Simulation summary

Formula & System & Functional & Remark & E$_{mix}$ (reference: InCl$_{3}$ and GaCl$_{3}$ sheets of the same type) [meV/atom] \\
\hline
ordered In$_{0.5}$Ga$_{0.5}$Cl$_{3}$ & sheet & BLYP+D3 & doubtful: the cell and its end members may not have kept one structure & 3.069 \\